According to LDA, SiO2 (space group I41/amd) (remark: doubtful: it includes the strain energy of another functional's geometry) has an energy relative to the P6222 structure of -15.02 meV/atom.